Simulation summary

crystal, space group, case, method, remark, result
MgScPt, Pnma, "(001) surface, 4.1 Å film", GGA-PBEsol, -, E_surf 1.15 J/m²
Hf2VC3, P-3m1, "point defect B_C (next to 3 Hf and 3 V), substituted fraction x = 1/12", r²SCAN, -, ΔE_sub 0.63 eV
TiTaNbRu3, P4mm, "neutral point defect Nb_Ta, calculated in a cell of 24 atoms", vdW-DF-cx, -, average DOS within approximately ±0.4 eV of the Fermi level 0.786 states/eV per atom
Cd3ZnHg2O6, C2/m, -, r²SCAN, doubtful, hole effective mass (harmonic mean over directions) 1.107 m0